Simulation summary

Formula & Case & Functional & Remark & Solution energy (taking up bixbyite Lu2O3 and giving off monoclinic HfO2) [eV per Lu] & Δ(E$_{vac}$,near − E$_{vac}$,far) on doping (faces near to and far from the dopants) [eV] \\
\hline
unsupported 6-cation-layer HfO$_2$ (101) slab cleaved from the tetragonal P42/nmc phase & Lu one cation layer below the outermost, 2 Lu-for-Hf substitution and 1 missing O per 45 Å² cell, nothing adsorbed, axes of the 3.6 × 3.6 × 5.2 Å cell & r2SCAN on r2SCAN+rVV10 geometries & not checked against measurements; the doped film is only metastable & -0.601 & -1.02 \\